Simulation summary

## CsScHgF₆ (P312, trigonal), neutral Oᵢ, 27-atom simulation cell, with respect to the elemental phases
LDA results
remark: doubtful: it includes the strain energy of another functional's geometry
formation energy E_f: 1.68 eV

## Ta₂NbWS₈ (P6̄m2, hexagonal), neutral V_S (site 3 of 4), 36-atom simulation cell, with respect to the elemental phases
HSE06+D3(BJ) results
remark: doubtful: it includes the strain energy of another functional's geometry
formation energy E_f: 3.25 eV

## ZrRuAl (Cmcm, orthorhombic), neutral Ru_Al, 36-atom simulation cell, with respect to the elemental phases
HSE06 results
remark: doubtful: it includes the strain energy of another functional's geometry
formation energy E_f: 1.91 eV

## HfOsP (P31m, trigonal), neutral Os_Hf, 27-atom simulation cell, with respect to the elemental phases
MS2 results
remark: doubtful: it includes the strain energy of another functional's geometry
formation energy E_f: 3.35 eV

## Y₃PdZn₃Si₂ (P31m, trigonal), neutral Pdᵢ, 27-atom simulation cell, with respect to the elemental phases
PET-MAD-S 1.6 (machine-learned potential) results
formation energy E_f: 1.39 eV

## Ba₂In₅Al₃ (P4̄m2, tetragonal), neutral V_Al (4-fold site), 30-atom simulation cell, with respect to the elemental phases
r2SCAN+SOC results
remark: doubtful: it includes the strain energy of another functional's geometry
formation energy E_f: 0.71 eV

## TiWMoAl₉ (Fmm2, orthorhombic), neutral V_Al (next to 8 Al, 1 Mo, 1 Ti and 2 W), 36-atom simulation cell, with respect to the elemental phases
PBEsol results
formation energy E_f: 1.01 eV

## CaZrIr₂ (P4/mmm, tetragonal), neutral V_Ca, 32-atom simulation cell, with respect to the elemental phases
r2SCAN results
formation energy E_f: 3.06 eV

## Sc3IrO6 (R-3), neutral Ir vacancy (site 2 of 2), 40-atom cell, from the pure elements
PBEsol results
formation energy E_f: 0.81 eV

## HfTiMnRh (P4mm, tetragonal), neutral Rh_Hf, 32-atom simulation cell, with respect to the elemental phases
PBEsol results
formation energy E_f: 1.10 eV

## CaPdNiAl₅ (Imm2, orthorhombic), neutral V_Ni, 32-atom simulation cell, with respect to the elemental phases
r2SCAN-L results
remark: doubtful: it includes the strain energy of another functional's geometry
formation energy E_f: 1.93 eV

## In₅Ga₃Se₄S₄ (P3m1, trigonal), neutral V_In (site 1 of 5), 48-atom simulation cell, with respect to the elemental phases
rVV10 results
formation energy E_f: 2.00 eV